Within r²SCAN, Ag5 Ir1 La6 (space group Cmmm) is found to have a number of electrons in occupied 4d states per Ag atom of 9.7 and a centre of gravity of the occupied Ag 4d states with respect to the Fermi energy of -5.08 eV.

Au1 In1 Zr2 (space group I4/mmm) was studied in r²SCAN, where its Im ε_inter at ħω = 3 eV equals 13 and its Im ε_inter at ħω = 5 eV equals 10.

Pd5 Si1 Y1 (space group P4/mmm) was studied in r²SCAN, where its ΔHf equals -0.84 eV/atom.

Within r²SCAN, Au1 Pd3 (space group Pmmn) is found to have a N_4d(EF) of Pd in states/(eV·Pd atom) of 1.31 and a N_5d(EF) of Au in states/(eV·Au atom) of 0.34.

Within r²SCAN, MgCu7 (space group Fm-3m) is found to have an Im ε_inter at ħω = 0.5 eV of 32, an Im ε_inter at ħω = 0.75 eV of 13, an Im ε_inter at ħω = 1 eV of 7.1, an Im ε_inter at ħω = 1.25 eV of 4.2, an Im ε_inter at ħω = 1.5 eV of 2.6 and an Im ε_inter at ħω = 2 eV of 5.4.

Tl2Pt5S6 (space group P21/c) was studied in r²SCAN, where its average volume of thallium atoms by Bader partitioning equals 27.2 Å^3, its average volume of platinum atoms by Bader partitioning equals 20.2 Å^3 and its average volume of sulfur atoms by Bader partitioning equals 19.6 Å^3.

cubic TlMnCl3 was studied in r²SCAN+U+rVV10, where its Vzz at the Tl nucleus equals 0.00 ×10²¹ V/m², its Vzz at the Mn nucleus equals 0.00 ×10²¹ V/m², its Vzz at the Cl nucleus equals 8.51 ×10²¹ V/m², its quadrupole asymmetry parameter for chlorine equals 0.00, its absolute value of the nuclear quadrupole coupling constant of chlorine equals 16.8 MHz and its max. NQR freq. (Cl) equals 8.40 MHz.

Within r²SCAN+rVV10, H1 In1 Te1 (space group C2/m) is found to have a ΔHf of -0.27 eV/atom.

Zr2Cr4Zn3C3 (space group C2/c) was studied in r²SCAN, where its largest sphere-integrated spin magnetisation equals 1.50 μ_B and its altermagnetic stabilisation energy, min E_other − min EAM equals -46 meV per magnetic atom.

Within r²SCAN, Pd9 Pt2 Sb1 (space group P4/mmm) is found to have a number of electrons in occupied 4d states per Pd atom of 9.3, a centre of gravity of the occupied Pd 4d states with respect to the Fermi energy of -2.71 eV, a number of electrons in occupied 5d states per Pt atom of 9.0, a centre of gravity of the occupied Pt 5d states with respect to the Fermi energy of -2.81 eV, a number of electrons in occupied 5s states per Sb atom of 1.6 and a centre of gravity of the occupied Sb 5s states with respect to the Fermi energy of -10.24 eV.

Within r²SCAN+U+rVV10, C4H12N2O10P2V2 (space group P21/c) is found to have a Pugh's ductility index (B/G) of 2.25, a longitudinal sound velocity of 5.69 km s⁻¹, a shear-wave speed cs of 3.00 km s⁻¹, a Debye-averaged speed of sound of 3.36 km s⁻¹, a Debye temperature of 483 K and a minimum lattice thermal conductivity of 1.5 W/mK.

GdMn2Ge2 (space group I4/mmm) was studied in r²SCAN, where its real part of the dielectric function at 633 nm equals 9.2 and its dielectric loss factor ε″ at 633 nm wavelength equals 16.

Within r²SCAN, Co1 P1 Ti1 (space group Pnma) is found to have a plasma frequency of 1.06 eV, a Fermi velocity vF (rms) of 1.85 ×10⁵ m/s, a ρ0 × λ of 92.0 ×10⁻¹⁶ Ω m², an ωp,min of 0.95 eV, a highest plasma frequency ωp in any direction of 1.15 eV and a ρλ product along the best axis of 76.7 ×10⁻¹⁶ Ω m².

Within r²SCAN, Al3 C3 W4 Y2 (space group C2/c) is found to have a number of electrons in occupied 4d states per Y atom of 2.2, a centre of gravity of the occupied Y 4d states with respect to the Fermi energy of -2.87 eV, a number of electrons in occupied 5d states per W atom of 4.8, a centre of gravity of the occupied W 5d states with respect to the Fermi energy of -3.43 eV, a number of electrons in occupied 3p states per Al atom of 2.4 and a centre of gravity of the occupied Al 3p states with respect to the Fermi energy of -3.28 eV.

RbLiCu2(SO4)2(OH)·H2O (space group Cm) was studied in r²SCAN+U, where its volume per atom equals 11.8 Å^3/atom.

Mn1 O9 P3 (space group Cc) was studied in HSE, where its max abs(m) in Mn atomic spheres equals 3.34 μ_B.